{"compound": "SrAuZn3", "space_group": "I4mm", "method": "GGA-PBEsol", "frequency of the lowest Γ-point optical mode (negative values denote imaginary frequencies) [cm-1]": 64.37}
{"compound": "intermetallic ZrBi", "space_group": "P4/nmm", "method": "PET-OMAD-S (machine-learned potential)", "frequency of the lowest Γ-point optical mode (negative values denote imaginary frequencies) [cm-1]": 69.77}
{"compound": "strontium scandium silver telluride (SrScAgTe3)", "space_group": "P21/m", "method": "GGA-PBEsol", "frequency of the lowest Γ-point optical mode (negative values denote imaginary frequencies) [cm-1]": 35.30}
{"compound": "intermetallic Ru3Co2Ni2", "space_group": "Cm", "method": "GGA-PBEsol", "frequency of the lowest Γ-point optical mode (negative values denote imaginary frequencies) [cm-1]": 136.0}
{"compound": "SrTeF6", "space_group": "C2/m", "method": "PET-MAD-S 1.6 (machine-learned potential)", "frequency of the lowest Γ-point optical mode (negative values denote imaginary frequencies) [cm-1]": -63.52}
{"compound": "intermetallic CoPt4", "space_group": "R-3m", "method": "r²SCAN", "frequency of the lowest Γ-point optical mode (negative values denote imaginary frequencies) [cm-1]": 42.34}
{"compound": "intermetallic Co4AgAl5", "space_group": "P4/mmm", "method": "PET-OMat-S (machine-learned potential)", "frequency of the lowest Γ-point optical mode (negative values denote imaginary frequencies) [cm-1]": 61.52}
{"compound": "lead tin sulfide (PbSn4S5)", "space_group": "I4", "method": "MACE-MPA-0 (machine-learned potential)", "frequency of the lowest Γ-point optical mode (negative values denote imaginary frequencies) [cm-1]": 10.38}
{"compound": "intermetallic Ti4VGa5", "space_group": "P4/mmm", "method": "SevenNet-0 (machine-learned potential)", "frequency of the lowest Γ-point optical mode (negative values denote imaginary frequencies) [cm-1]": 52.00}
{"compound": "CoPt3Ni3", "space_group": "Imm2", "method": "SevenNet-0 (machine-learned potential)", "frequency of the lowest Γ-point optical mode (negative values denote imaginary frequencies) [cm-1]": 41.56}
{"compound": "intermetallic Rh2Ni3", "space_group": "R-3m", "method": "r²SCAN", "remark": "doubtful", "frequency of the lowest Γ-point optical mode (negative values denote imaginary frequencies) [cm-1]": 77.71}
{"compound": "GeAsSe", "space_group": "C2/m", "method": "rVV10", "frequency of the lowest Γ-point optical mode (negative values denote imaginary frequencies) [cm-1]": 40.84}